When FeB-type LaSi (space group Pnma) is calculated with r2SCANh, the formation energy is -0.84 eV atom⁻¹. When LaSi (Pnma) is measured, the formation enthalpy is -130 kJ/mol, or -0.65 eV/atom (298 K).